Calculated properties

Crystal	Symmetry	Case	experimental value	Functional	E$_{vac}$ − E$_{CBM}$ [eV]
K$_2$CoCl$_4$(001) surface	P2$_1$/c	top layer K, then Cl, from the bulk band edges	-	HSE06 hybrid DFT	1.7
LaTaON$_2$(010) surface	Fmmm	top layer O, then Ta$_2$N$_2$, from the bulk band edges	-	r2SCAN meta-GGA	4.3
MgCrO4	Cmcm	(112) surface, ending in O over O, O and CrO, from the bulk band edges	-	r2SCAN meta-GGA	5.7
Ga$_2$GeO$_4$(010) surface	Ama2	top layer a half layer of O, then Ge, from the bulk band edges	-	r2SCAN meta-GGA	3.9
SiO$_2$(001) surface	Cc	top layer a half layer of O, then Si, O and O, from the bulk band edges	SiO2 (amorphous): electron affinity 0.9 eV (300 K, approximate)	HSE06 hybrid DFT	4.0
BaV$_2$O$_6$(010) surface	C2/m	top layer BaV$_2$O$_6$, then BaV$_2$O$_6$, from the bulk band edges	-	r2SCAN meta-GGA	3.8
Rb$_2$Ni(H$_2$P$_2$O$_7$)$_2$·2H$_2$O(001) surface	P$\bar{1}$	top layer O, then HO, from the bulk band edges	-	r2SCAN+U	2.4
MgGaF$_5$(010) surface	C222$_1$	top layer 2 F, then Mg, from the bulk band edges	-	HSE06 hybrid DFT	1.1